Simulation summary

A defect pair of Ca at the Al position and Mg at the Al position in α-Al2O3 (charge -1, spin 1/2, about C1 symmetry, nucleus: O with 3 Al at 1.85 to 1.97 Å and 1 Mg at 2.21 Å, 2.16 Å from the atom with the most spin) was studied in HSE06, where its isotropic ¹⁷O HFCC equals -64.4 MHz, its ¹⁷O dipolar hyperfine coupling T (A∥ = a_iso + 2T) equals -71.6 MHz, its ¹⁷O CQ equals -6.88 MHz, its quadrupole asymmetry parameter equals 0.37, its ∫(ρ↑ − ρ↓) dV over the atom's Voronoi cell equals 0.432 electrons and its net s-electron spin within the atom's projector augmented-wave sphere equals 0.011 electrons. Ge on Zr's site next to Ta on Zr's site in monoclinic ZrO2 (space group P21/c) (charge 0, spin 1/2, about C1 symmetry, nucleus: O with 1 Ge at 1.84 Å and 2 Zr at 2.12 to 2.16 Å, 1.84 Å from the atom with the most spin) was studied in DD-PBE0 on HSE06 geometries (remark: this charge is never the stable one), where its isotropic ¹⁷O HFCC equals -66.1 MHz, its ¹⁷O dipolar hyperfine coupling T (A∥ = a_iso + 2T) equals -13.3 MHz, its ¹⁷O CQ equals -4.59 MHz and its ∫(ρ↑ − ρ↓) dV over the atom's Voronoi cell equals 0.082 electrons.